Computed values

compound & space group & case & method & remark & result \\
\hline
neutral Si–O bond hydrolysis in Si(OH)3–OSi(OH)F2 (SiO2 cluster model) in water & - & microsolvated by 3 additional waters, in pure water, associative channel & ωB97M-V/C-PCM//B3LYP-D4 & this method missed its lab check & Gibbs energy of activation at 25 °C taken as the largest increase from the reactants or any preceding minimum 76.1 kJ/mol; decadic logarithm of the Eyring–Polanyi rate per bond in s⁻¹ at 25 °C in neat water -0.5 \\
neutral Li atom interacting with a neutral Mn atom in vacuum & - & state: lowest found, energy reference: free atoms & scalar-relativistic LDA & not checked against measurements & two-body interaction energy at 0.7 Å separation 62.71 eV; two-body interaction energy at 0.8 Å separation 37.22 eV; two-body interaction energy at 0.9 Å separation 22.10 eV; two-body interaction energy at 1 Å separation 13.40 eV; two-body interaction energy at 1.1 Å separation 8.513 eV; two-body interaction energy at 1.2 Å separation 5.814 eV \\
solid Ga(C17H32N3)(Me)2 (C17H32N3 has SMILES CCN(CC)C(=NC1CCCCC1)[N-]C1CCCCC1) & - & molecular solid in C2/c, primitive cell of 2 formula units, assumed to pack like the corresponding aluminum compound & r²SCAN+rVV10//rev-vdW-DF2 & the same calculation in rev-vdW-DF2 missed its lab check on differences between like compounds & sublimation energy excluding zero-point and thermal contributions 141.1 kJ/mol; Δ_subH at 298 K (approximated by static Δ_subE − 2RT) 136.1 kJ/mol \\
ZrO2 (polar orthorhombic Pca2₁) doped with Al on 6.25% of the cation sublattice and charge-balanced by vacancies on 1.56% of O sites & - & (111) film, -1% biaxial strain, Zr30Al2O63 SQS cell, homogeneous polarization switching with polar and spacer layers interchanged & HSE06 on r²SCAN+rVV10 geometries & not checked against measurements; the polar phase is strongly distorted & energy barrier to polarisation reversal, ΔEb 18.0 meV per formula unit \\
VSi2 & P6222 & - & PBEsol on rescaled r²SCAN geometries & not checked against measurements & bulk ballistic G/A along [10-10] (T = 300 K) 0.424 ×10¹⁵ S/m² \\
interstitial O in amorphous In-Ga oxide (In:Ga = 1:1) & - & at a site where it rests at charge 0 as a peroxide ion, with O bonded to Ga at 1.91 Å, In at 2.34 Å, and O bonded to In at 2.13 Å, In at 2.28 Å & DD-PBE0 & a learned potential made the glass; not checked against measurements, and a related check on crystals missed; one site in one model; includes a lasting rearrangement of the glass & (0/−2) transition level below the conduction band 1.61 eV; (0/−2) transition level above the valence band 2.13 eV \\
ruthenium substituting for a single nickel atom 0.7 Å beneath the nickel-terminated (100) surface of delta-Ni2Si & - & lattice parameters b < a < c & r²SCAN+rVV10 on rescaled rev-vdW-DF2 geometries & the same calculation in rev-vdW-DF2 missed its lab check on pure metals & energy of segregation from the corresponding site 3.8 Å deep to this site (negative if favorable) 0.33 eV \\
one Ti atom in Ir(100) (substitutional site, top surface layer) & - & - & RPBE on rescaled rev-vdW-DF2 geometries & the same calculation in rev-vdW-DF2 missed its lab check on pure metals; the real surface reconstructs, unlike this one & substitution energy of Ti for Ir relative to bulk Ti and bulk Ir -2.14 eV; energy of segregation from the corresponding site 3.8 Å deep to this site (negative if favorable) 0.18 eV \\
neutral Si–O bond hydrolysis in Si(OSiH3)2(OH)–OSiH3 (SiO2 cluster model) in water & - & microsolvated by 3 additional waters, in pure water, associative channel & ωB97M-V/SMD//B3LYP-D4 & this method missed its lab check & gas-phase electronic term ΔE‡_gas of the Gibbs energy of activation at 25 °C 12.5 kJ/mol; continuum solvation contribution to ΔG‡ at 25 °C -2.2 kJ/mol; vibrational zero-point term in the activation Gibbs energy at T = 25 °C 15.3 kJ/mol; ΔH‡_thermal (25 °C, excl. ZPE) -7.0 kJ/mol; contribution of the entropy of activation to ΔG‡ at 25 °C (−TΔS‡) 63.5 kJ/mol \\
wurtzite ZnO & P63mc & vacancy on Zn's site, charge -2, no free-carrier scattering, averaged over directions & PBEsol (partly with r²SCAN force constants) + T-matrix and Boltzmann transport & the same calculation in r2SCAN missed its lab check on dopants that give free carriers; the defect's scattering is probably a little low; a lower structure may have been missed; this charge state may not be the stable one; rough, as an atom is too loosely held to be harmonic & phononic thermal conductivity at 300 K with 1 × 10¹⁷ defects per cubic centimeter 46.3 W/m-K; lattice thermal conductivity (LTC) with 1 × 10^18 defects/cm^3 at T = 300 K 45.4 W/m-K; phonon thermal conductivity at 300 K and a defect density of 1 × 10¹⁹ cm⁻³ 39.5 W/m-K; lattice contribution to the thermal conductivity at 300 K with 1 × 10²⁰ defects per cm³ 21.4 W/m-K; lattice thermal conductivity κL (300 K, 1e21 defects/cm³) 6.70 W/m-K \\
GaN & - & Zr-on-Ga substitution, charge state +1, free-carrier scattering neglected, defect concentration 1 × 10²⁰ cm⁻³ & HSE06 (partly with r²SCAN force constants) + T-matrix and Boltzmann transport & the same calculation in r2SCAN missed its lab check on dopants that give free carriers; from a small supercell, whose images affect the defect strongly & average defect scattering rate of 1 THz phonons from mass contrast alone 0.0042 ns⁻¹; average defect scattering rate of 1.5 THz phonons from mass contrast alone 0.023 ns⁻¹; average defect scattering rate of 2 THz phonons from mass contrast alone 0.081 ns⁻¹; average defect scattering rate of 3 THz phonons from mass contrast alone 0.60 ns⁻¹; average defect scattering rate of 4 THz phonons from mass contrast alone 4.4 ns⁻¹; average defect scattering rate of 6 THz phonons from mass contrast alone 8.7 ns⁻¹ \\
initially bare AlN(10-10), after replacing 1.1 N per nm² by 3 F each & - & reaction N(surface) + 3 HF(g) → 3 F(surface) + NH3(g), 0.93 nm² cell & HSE06//r²SCAN+rVV10 & not checked against measurements & integral reaction energy at this coverage, averaged from zero coverage -6.65 eV \\